DFT results

| Crystal | Space group | Case | Functional | Remark | Result |
|---|---|---|---|---|---|
| [Fe(H2O)6]^3+ + C2H3N <=> [Fe(C2H3N)(H2O)5]^3+ + H2O (aqueous) | - | ligand, in any protonation state: acetonitrile | PBE0-D3(BJ)/SMD//B3LYP-D4 with no outer waters | the same calculation in ωB97M-V/SMD missed its lab check; the method's mean absolute error on like measurements is 8.8 log units | log10 of the binding constant at 25 °C -0.8 |
| GaP (gallium(III) phosphide) | F-43m, No. 216 | Te_P at the (110) APB, after sliding sideways from the ideal structure, charge +1 | r2SCAN (VASP) | - | Bader charge of Te (on the site nearest the fault plane) -0.2 e; shortest Te-P distance (on the site nearest the fault plane) 2.485 Å; displacement of Te off its site (on the site nearest the fault plane) 0.03 Å; Bader charge of Te (far from the fault) -0.5 e; shortest Te-Ga distance (far from the fault) 2.642 Å; displacement of Te off its site (far from the fault) 0.00 Å |
| Cl substituting for Al at the Σ5 (310)[001] symmetric tilt grain boundary in CsCl-type NiAl | - | one solute atom per 0.78 nm² | DFT (r2SCAN) | not checked against measurements; a lower, rearranged form isn't counted; the host has moments that may be an artifact | Rice-Wang change in the work of separation per solute atom (negative if embrittling) (solute at its most stable site on either fracture surface) -3.17 eV; change in the work of separation per area (solute at its most stable site on either fracture surface) -0.65 J/m²; free-surface segregation energy from a substitutional site in bulk NiAl (negative if bound) (solute at its most stable site on either fracture surface) -5.26 eV |
| Si (silicon) | Fd-3m, No. 227 | ordered alloy with Bi substituting for 1 of 16 Si atoms, neutral Si15Bi cell of symmetry F-43m, in tension along [111], other stresses relaxed | DFT (PBEsol) | - | true tensile stress (at 15% tensile strain) 15.7 GPa; true tensile stress (at 17.5% tensile strain) 15.7 GPa; true tensile stress (at 18.8% tensile strain) 15.6 GPa; true tensile stress (at 20% tensile strain) 15.0 GPa |
| Si(CH3)4 + AlCl3 → SiCl(CH3)3 + Al(CH3)Cl2 ligand-exchange transition state in the gas phase | - | singlet path | ωB97X-D3(BJ) | - | Al-C distance (forming bond) 2.00 Å; Al-C Mayer bond order (forming bond) 0.82 |
| bare W(110) | - | reaction Hf(NMe2)4 → Hf(NMe2)3* + NMe2* (Hf(NMe2)4 = tetrakis(dimethylamido)hafnium) at a full inhibitor layer of hexanethiol (bound by HexSH → C6H13S* + ½ H2; 6.1 per nm²), less one molecule per cell,, 1.48 nm² cell | r2SCAN+rVV10 | not checked against measurements; from a constrained structure, not a true saddle; the reference layer relaxed to a lower form | transition-state energy (relative to the separated reactants) 6.10 eV; activation barrier (from the adsorbed state) 6.85 eV; shift of the transition-state energy by the inhibitor (inhibited less uninhibited surface, each at its best site) 9.68 eV |
| reaction Pt(MeCp)(CH3)2* → Pt(CH3)2* + (MeCp)* on Pt(111) | - | - | r2SCAN+rVV10//rev-vdW-DF2 | the same calculation in rev-vdW-DF2 missed its lab check | activation barrier from the adsorbed reactant 0.43 eV |
| the gas-phase reaction SiI4 → SiI3 + I | - | - | ωB97M(2)//PBE0-D3(BJ) | - | bond dissociation enthalpy at 298 K 275.0 kJ/mol |
| bare Mo(110) | - | one impact of a neutral 25 eV F atom, incident along the normal, on a line that passes 0.87 Å from Mo at the top and 0.84 Å from Mo 2.1 Å below the top, slab at 0 K, depths below the host's highest atom, negative above it | r2SCAN molecular dynamics | one trajectory, not a mean | kinetic energy of the slab (at 98.2 fs) 4.53 eV; kinetic energy of the slab (at 308 fs) 4.88 eV |
| bare Mo(110) versus amorphous SiO2 with 4.1 OH per nm² | - | initial uptake of MoOCl4 after the inhibitor bis(dimethylamino)dimethylsilane (100 Pa; a full layer wherever it stays), precursor at 10 Pa | transition-state theory on rev-vdW-DF2//r2SCAN+rVV10 (no better than guessing on published processes) | this method missed its lab check on sticking probabilities; first steps on ideal surfaces, not a film's selectivity; one patch of a glass that a learned potential made; the slab has a lower form; this approach missed its lab check on selectivity; uptake on Mo(110) is rough | log10 of the uptake rate on Mo(110) over that on SiO2 (250 °C) 10.2 |
| F adatom on freestanding monolayer 1T-ZrSe2 | - | - | hybrid DFT (HSE06) | depends on the cell's size; the carrier is lower when delocalised; the same atoms are lower as another defect; such values missed their lab check | transition level above valence band (+1/0) -0.10 eV; transition level below conduction band (+1/0) 1.30 eV; transition level relative to the vacuum level (+1/0) -6.28 eV |
| a-SiO2 slab with 4.1 surface OH per nm² | - | RuO4 adsorbed on a full inhibitor layer of (dimethylamino)trimethylsilane (bound by SiMe3(NMe2) + H* → SiC3H9* + C2H7N; 2.8 per nm²), 1.45 nm² cell, gas at 10 Pa | transition-state theory on optB88-vdW//r2SCAN+rVV10 | not checked against measurements; one patch of a glass that a learned potential made; the slab has a lower form; with estimated vibrations | log10 of the equilibrium fractional coverage by the intact molecule, ignoring reactions (250 °C) -8.1 |
| F on O's site in amorphous Ga-Zn oxide (Ga:Zn = 2:1) | - | at an O site originally bonded to Ga at 1.89 Å, Ga at 1.93 Å, Ga at 1.96 Å, Fermi level at the conduction band minimum, against ½F2 and ½O2 | hybrid DFT (HSE06) | a learned potential made the glass; not checked against measurements; one site in one model | formation energy (charge +1) -0.52 eV |
| Ta3N5 (tantalum(V) nitride) | Cmcm, No. 63 | point defect Cr_Ta, on the 8f site with 6 N neighbours at a mean 2.09 Å | r2SCAN with HSE06 band edges | less sure for a partly filled d or f shell; this method missed its lab check | transition level above valence band (-1/-2) 1.29 eV; transition level below conduction band (-1/-2) 0.98 eV |
| interstitial H in amorphous In-Ga-Zn oxide (In:Ga:Zn = 4:2:3) | - | Fermi level at the conduction band minimum, against ½H2 | DD-PBE0 | a learned potential made the glass; the activation energy is too high, to judge by measurements | standard deviation over samples of the lowest formation energy plus long-range migration barrier (charge +1) 0.11 eV |
| LiF(100) | - | reaction Li(CO)* + CO(g) → Li(CO)2* at a top Li atom (originally bonded to 5 F), 1.18 nm² cell | r2SCAN+rVV10 | not checked against measurements; a state may be metastable | reaction energy of the ligand's uptake 1.57 eV |